At the HSE06 hybrid DFT level, the (100) surface of BaCu2Sb2 (space group P4/nmm) (6.9 Å film) shows a calculated band gap of 0.0 eV.
According to DFT-LDA, a Pb(Ge) center in tetragonal Ti2Ge (space group I4/mmm, no. 139) (1/10 substitution) (remark: doubtful: it includes the strain energy of another functional's geometry) has a substitution energy of 1.8 eV.
At the r2SCAN+D3(BJ) level, a sheet of Hf2SnS6 (space group P-31m) (3 layers) shows a calculated smallest direct gap of 1.358 eV.
According to HSE06 hybrid DFT, a (11-20)-oriented surface of hexagonal ScAgGa (space group P6_3/mmc, no. 194) (slab thickness = 6.7 Å) has a work function of 4.4 eV.
At the HSE06 hybrid DFT level, a (010)-oriented surface of monoclinic V2Ti2O7 (space group C2/m, no. 12) (slab thickness = 4.3 Å) shows a largest spin moment on one atom of 1.574 μB.
According to r2SCAN+D3(BJ), GaSe (space group Cm) has a shear modulus (Hill average) of 19.70 GPa, a Young's modulus (Hill average) of 48.82 GPa and a Poisson's ratio (Hill average) of 0.239.
According to GGA-PBEsol, the (001) surface of PtCuAl4 (space group C2/m) (21.1 Å film) has a work function of 4.5 eV.
According to EAM (force field), Mo3W (space group Fm-3m) has a volume of 16 Å³/atom.
According to PET-MAD-S 1.6+D3(BJ) (machine-learned potential), the (10-10) surface of Be3ZnCd2Se3Te3 (space group P31m) (12.2 Å film) has a surface energy of 0.5 J/m2.
At the mBEEF level, a Si(Al) center (next to 3 Ir, 2 Ni and 3 Rh) in trigonal IrRhNiAl3 (space group P3m1, no. 156) (1/18 substitution) shows a density of states within about 0.4 eV of the Fermi level of 0.502 states/eV per atom.
According to r2SCAN meta-GGA, a V(La)^0 center (14-fold site) in orthorhombic La5SnGe2 (space group Fmmm, no. 69) (calculated in a cell of 32 atoms) has a density of states within about 0.4 eV of the Fermi level of 0.942 states/eV per atom.
According to r2SCAN meta-GGA, monoclinic ZrAg4 (space group C2/m, no. 12) has an elastic Debye temperature of 221.8 K.
At the GW (G₀W₀@r2SCAN) level, trigonal Sr3Bi2 (space group P-3m1, no. 164) shows a calculated band gap of 1.0 eV.
At the r2SCAN meta-GGA level, orthorhombic Nb2TiVO8 (space group Cmmm, no. 65) shows a lattice constant a of 6.581 Å, a lattice constant b of 6.679 Å, a lattice constant c of 6.063 Å, a density of 5.142 g/cm³, a mean distance to the nearest neighbour of 1.984 Å and a mean distance from O to its 3 nearest neighbours of 2.005 Å.
At the GGA-PBEsol level, a v(Se)^0 center in a sheet of HfVS2Se2 (calculated in a cell of 36 atoms) (remark: doubtful) shows a work function of 5.2 eV.
At the MACE-MPA-0 (machine-learned potential) level, tetragonal MgTi2Pt2 (space group P4/mbm, no. 127) (remark: without LO-TO splitting) shows a top optical phonon of 283 cm-1.
According to r2SCAN meta-GGA, a substitutional vanadium impurity at the platinum site (site 2 of 2) in triclinic ordered HfPtSe1.5Te2.5 (space group P1, no. 1) (1/4 substitution) (remark: doubtful: it includes the strain energy of another functional's geometry) has a substitution energy of -0.2 eV.
According to AM05, rhombohedral LaScO3 (space group R3c, no. 161) has a shear modulus (Hill average) of 79.31 GPa, a Young's modulus (Hill average) of 199.1 GPa, a Poisson's ratio (Hill average) of 0.255, a longitudinal speed of sound in a polycrystal of 6.420 km/s, a transverse speed of sound in a polycrystal of 3.679 km/s and an elastic Debye temperature of 515.6 K.
At the SevenNet-0+D3(BJ) (machine-learned potential) level, Sn3ZnO4 (space group Amm2) (remark: doubtful: it relaxed to a cell whose proportions differ from the given one's by over 8%; without LO-TO splitting) shows a top optical phonon of 449 cm-1.
According to GGA-PBEsol, an As(P) center (next to 4 N) in orthorhombic P4N6O (space group Pnnm, no. 58) (1/16 substitution) has a substitution energy of 3.1 eV.
At the MS-B86bl level, Co2Al3 (space group R-3m) (remark: doubtful: it includes the strain energy of another functional's geometry) shows an energy of formation of -0.2 eV/atom.
According to BEEF-vdW, the (010) surface of NiWO4 (space group P21/c) (7.0 Å film) has a net moment of 0.3 μB/atom.
According to DFT-LDA, the (010) surface of Sc2InN3 (space group Pmmn) (9.1 Å film) has a calculated band gap of 1.0 eV.
According to GGA-PBEsol, a neutral W-on-Mn antisite in WCrMn4 (space group F-43m) (24-atom cell, from the pure elements) (remark: doubtful: the cells may differ in a second way, such as a distortion that only some of them made, so their differences needn't come from the stated change) has a defect formation energy of 1.4 eV.
At the r2SCAN meta-GGA level, PtB2 (space group Pmmn) shows a lattice constant a of 3.083 Å, a lattice constant b of 4.801 Å, a lattice constant c of 4.045 Å, a density of 12.02 g/cm³, a mean distance to the nearest neighbour of 1.919 Å and a mean distance from Pt to its 8 nearest neighbours of 2.252 Å.
At the HSE06 hybrid DFT level, the (110) surface of WCrFeAl (space group F-43m) (6.2 Å film) shows a calculated band gap of 0.0 eV.
At the r2SCAN+rVV10 level, orthorhombic CoTeMoO6 (space group P2_12_12, no. 18) (remark: not the ground state) shows an energy of formation of -1.6 eV/atom.
At the rVV10 level, monoclinic NbW4S10 (space group Cm, no. 8) shows a density of states within about 0.4 eV of the Fermi level of 0.259 states/eV per atom.
According to HISS, tetragonal TiNiGe (space group P4/nmm, no. 129) has a density of states within about 0.4 eV of the Fermi level of 0.265 states/eV per atom.
At the GGA-PBEsol level, a neutral Ru vacancy (next to 1 Co, 5 Ru, 4 Ta and 4 Ti) in Ti3TaRu3Co (space group P4mm) (32-atom cell, from the pure elements) (remark: doubtful) shows a defect formation energy of 2.3 eV.
According to GGA-PBEsol, orthorhombic FeRuPd2Ni4B4 (space group Amm2, no. 38) has a net moment of 0.1 μB/atom.
According to LAK, a neutral N interstitial in La3RhAl3Ge2 (space group P31m) (27-atom cell) has a density of states within about 0.4 eV of the Fermi level of 0.393 states/eV per atom.